Calculated properties

vdW-DF3-opt1 predicts that SrMgSe2 [R-3m] (+0.5% biaxial strain in the (0001) plane) has a volume of 25 Å³ per atom.
r²SCAN predicts that TaW [Cmmm, #65] has a density of states within about 0.2 eV of the Fermi level of 0.744 states/eV per atom, a mean Fermi velocity of 6.430 10⁵ m/s, a shear modulus (Hill average) of 76.87 GPa, a Young's modulus (Hill average) of 209.7 GPa, a Poisson's ratio (Hill average) of 0.364 and a longitudinal speed of sound in a polycrystal of 4.471 km/s.